At the r2SCAN+D3(BJ) level, the (010) surface of Hf2Mo3Ge4 [P21/c] (10.2 Å film) shows a specific surface energy of 2.23 J m⁻².
According to PET-OMat-S (machine-learned potential), the (111) surface of C1 Hf2 Ru6 [#225] (18.3 Å film) has a specific surface energy of 2.22 J m⁻².
According to LDA, the (10-10) surface of Ir3 Ru1 [#194] (9.4 Å film) (remark: doubtful: it includes the strain energy of another functional's geometry) has a specific surface energy of 3.10 J m⁻².
According to rev-vdW-DF2, the (111) surface of L12 titanium trialuminide [#221] (9.1 Å film) (remark: doubtful: it includes the strain energy of another functional's geometry) has a specific surface energy of 1.14 J m⁻².
According to HSE06, the (110) surface of HfZrMoZn [F-43m] (7.0 Å film) (remark: doubtful: it includes the strain energy of another functional's geometry) has a specific surface energy of 2.00 J m⁻².
According to MACE-MPA-0 (machine-learned potential), the (100) surface of Al2 Au2 Y1 [#139] (10.2 Å film) has a specific surface energy of 1.13 J m⁻².
According to PET-OMat-S (machine-learned potential), the (100) surface of Au2 Rh1 Sc1 [#119] (8.1 Å film) has a specific surface energy of 1.42 J m⁻².
According to GGA-PBEsol, the (010) surface of C6 Nb5 Ti1 [#12] (9.4 Å film) has a specific surface energy of 3.50 J m⁻².
At the MACE-MPA-0+D3(BJ) (machine-learned potential) level, the (001) surface of Hf1 In2 O5 [#63] (10.7 Å film) shows a specific surface energy of 1.25 J m⁻².
According to r²SCAN, the (010) surface of Ca3 Ni2 Sn4 [#12] (4.6 Å film) has a specific surface energy of 0.87 J m⁻².
According to GGA-PBEsol, the (010) surface of Bi2 Ge1 Se5 Sn1 [#8] (8.7 Å film) has a specific surface energy of 0.27 J m⁻².
At the PET-OMat-S (machine-learned potential) level, the (100) surface of In2Ga2AlN5 [C2] (14.8 Å film) shows a specific surface energy of 2.50 J m⁻².
According to GGA-PBEsol, the (111) surface of C1 In2 Y6 [#225] (5.6 Å film) has a specific surface energy of 1.09 J m⁻².
At the GGA-PBEsol level, the (11-20) surface of Cu1 Nb1 Pt1 [#187] (10.8 Å film) shows a specific surface energy of 2.54 J m⁻².
According to SevenNet-0 (machine-learned potential), the (11-20) surface of Cs2 O6 Pd1 Te1 [#164] (6.4 Å film) has a specific surface energy of 0.16 J m⁻².
At the GGA-PBEsol level, the (100) surface of Co1 Pt1 W2 [#139] (3.8 Å film) shows a specific surface energy of 3.05 J m⁻².
At the GGA-PBEsol level, the (110) surface of Ag2 Cu1 Mg1 [#225] (4.4 Å film) shows a specific surface energy of 1.07 J m⁻².
According to PET-OMAD-S (machine-learned potential), the (001) surface of Rh2 Ta1 [#62] (12.3 Å film) has a specific surface energy of 2.47 J m⁻².
According to MS1, the (001) surface of scheelite-type strontium chromate(VI) (12.3 Å film) (remark: doubtful: it includes the strain energy of another functional's geometry) has a specific surface energy of 0.37 J m⁻².
According to LDA, the (010) surface of Ag1 Sn5 [#65] (14.7 Å film) (remark: doubtful: it includes the strain energy of another functional's geometry) has a specific surface energy of 0.55 J m⁻².
At the GGA-PBEsol level, the (110) surface of Au3 Cu2 Ge1 [#123] (6.6 Å film) shows a specific surface energy of 1.06 J m⁻².
According to HSE06, the (100) surface of Au1 Ba1 In3 [#107] (4.7 Å film) (remark: doubtful: it includes the strain energy of another functional's geometry) has a specific surface energy of 0.68 J m⁻².
According to HISS, the (001) surface of Au2 Zn4 Zr3 [#12] (7.0 Å film) (remark: doubtful: it includes the strain energy of another functional's geometry) has a specific surface energy of 1.49 J m⁻².
According to PBEsol+D3, the (110) surface of ordered BeSe0.5Te0.5 [#122] (5.7 Å film) (remark: doubtful: it includes the strain energy of another functional's geometry) has a specific surface energy of 0.76 J m⁻².
At the N12 level, the (010) surface of GaAl2AsSb2 [Cm] (4.2 Å film) shows a specific surface energy of 0.45 J m⁻².
At the PET-OMat-S (machine-learned potential) level, the (001) surface of Ti2As [I4/mmm] (14.1 Å film) shows a specific surface energy of 1.33 J m⁻².
According to r²SCAN, the (100) surface of Sc2CuGa2 [P4/mbm] (12.9 Å film) has a specific surface energy of 1.63 J m⁻².
According to optB88-vdW, the (010) surface of Au1 Se3 Sr1 Y1 [#11] (10.2 Å film) (remark: doubtful: it includes the strain energy of another functional's geometry) has a specific surface energy of 0.80 J m⁻².
At the optPBE-vdW level, the (110) surface of Co1 Ru3 V4 [#123] (10.5 Å film) (remark: doubtful: it includes the strain energy of another functional's geometry) shows a specific surface energy of 2.39 J m⁻².
According to SevenNet-0 (machine-learned potential), the (11-20) surface of ordered Mg0.5Cd0.5S [#160] (10.2 Å film) has a specific surface energy of 0.49 J m⁻².
At the PET-OMAD-S (machine-learned potential) level, the (10-10) surface of Au5 Ba1 [#191] (16.0 Å film) shows a specific surface energy of 1.06 J m⁻².
According to HSE06, the (001) surface of LaVO4 [I41/a] (14.8 Å film) has a specific surface energy of 0.61 J m⁻².